DFT results

| Formula | Case | Method | Remark | Result |
|---|---|---|---|---|
| CH2C(O)CHCHCHCH* → CH2C(O)CHCCHCH* + H* on Rh(111) | - | r2SCAN+rVV10//rev-vdW-DF2 | not checked against measurements; the slab's lower magnetic state isn't used | ΔE_rxn (species adsorbed separately) -0.19 eV |
| SiC (4H polytype, (0001) surface, one OH bound to each top Si) | reaction O-H* + MoOCl4 → O-MoOCl3* + HCl, in-plane cell area 0.98 nm² | rev-vdW-DF2//r2SCAN+rVV10 | not checked against measurements; on the hexagonally stacked one of this polytype's two terraces | energy change of reaction from isolated reactants to adsorbed products 0.55 eV; ΔE, separated reactants → separated products 0.79 eV; reaction energy from the separated reactants to the separated products, with the surface annealed 0.37 eV; by-product desorption energy 0.24 eV |
| the reaction Mo((CH3)3CN)2(CH3NCH2)(N(CH3)2)* → Mo((CH3)3CN)2(N(CH3)2)* + CH3NCH2* on Mo(111) | - | RPBE//rev-vdW-DF2 | this method puts whole depositions too far uphill | ΔE_rxn (species adsorbed separately) -2.09 eV |
| reaction Ti(CH3CH(CH3)O)2(NH3)* → Ti(CH3CH(CH3)O)(NH3)* + CH3CH(CH3)O* on N/Ti-terminated TiN(100) | - | optB88-vdW//rev-vdW-DF2 | this method puts whole depositions too far uphill | ΔE_rxn (species adsorbed separately) 1.47 eV |